| compound | space group | case | theory | result |
|---|---|---|---|---|
| cubic Sc-Ru-Cu-Sn compound ScRuCuSn | No. 216 | at the lattice parameters of ScCoCuSn | r²SCAN | c$_{44}$ 87.05 GPa; Poisson's ratio ν$_{H}$ in the Hill approximation 0.378; longitudinal acoustic velocity (polycrystalline average) 5.423 km s⁻¹; transverse sound velocity v$_{t}$ of the polycrystalline aggregate 2.402 km s⁻¹; Debye characteristic temperature from elastic data 324.9 K |
| orthorhombic strontium calcium palladium oxide SrCaPd$_{2}$O$_{6}$ | No. 38 | under uniaxial strain of -0.8% in the [010] direction | r²SCAN | a-axis lattice constant 7.513 Å; unit-cell edge length b 3.114 Å; c lattice constant 10.04 Å; ρ 6.169 g/cm³; ⟨d$_{NN}$⟩ 2.091 Å; shortest bond length from Pd to its first coordination sphere 1.996 Å |